Computed values

Calculations on BaPdCdCu in #216 with SevenNet-0 (machine-learned potential) yield a formation energy of -0.16 eV/atom.
With PBE, we obtain for NbAg7 in Im-3m a formation energy of 0.36 eV/atom.
Calculations on CrNbN2 in #166 with r2SCAN (remark: doubtful: it includes the strain energy of another functional's geometry) yield a formation energy of -0.89 eV/atom.
With MACE-MPA-0 (machine-learned potential), we obtain for PtNi3Si4 in #38 a formation energy of -0.47 eV/atom.
With PET-OMat-S (machine-learned potential), we obtain for NbAs2 in #139 (remark: doubtful: it includes the strain energy of another functional's geometry) a formation energy of -0.35 eV/atom.
With PBE, we obtain for wolframite-type ScTaO4 a formation energy of -3.19 eV/atom.
Calculations on LiPbSn in #194 with PBEsol yield a formation energy of -0.13 eV/atom.
With PET-OMat-S (machine-learned potential), we obtain for Ga2Al4NAs5 in #156 a formation energy of -0.37 eV/atom.
Calculations on ordered Mg0.5Zn0.5O in #166 with PBE yield a formation energy of -1.98 eV/atom.
With revTPSS, we obtain for WSeO6 in #99 (remark: doubtful: it includes the strain energy of another functional's geometry) a formation energy of -0.95 eV/atom.
Calculations on TaMoRu3Co3 in #99 with PBEsol yield a formation energy of -0.11 eV/atom.
Measurements on GaP (F-43m) find a formation enthalpy of -101 kJ/mol. With PBEsol, we obtain for GaP in R-3m a formation energy of -0.26 eV/atom.
With r2SCAN, we obtain for GaH2F in #123 a formation energy of -0.77 eV/atom.
With LAK, we obtain for TiGeO4 in #30 (remark: doubtful: it includes the strain energy of another functional's geometry) a formation energy of -2.60 eV/atom.
Calculations on InGaO3 in #161 with LDA (remark: doubtful: it includes the strain energy of another functional's geometry) yield a formation energy of -1.99 eV/atom.
Calculations on Rb4CrPtF12 in R-3m with r2SCAN (remark: doubtful: it includes the strain energy of another functional's geometry) yield a formation energy of -2.68 eV/atom.